* free-standing rutile (P42/mnm) TiO2(110) slab with 6 cation layers, 2×1, bare film, 2 substitutional N on O sites and 1 O vacancy in each 38 Å² cell, dopants in the surface-most cation layer: LDA on r2SCAN+rVV10 geometries (remark: the same calculation in r2SCAN+rVV10 missed its lab check) segregation energy from the film's middle (negative if favorable) -0.443 eV per N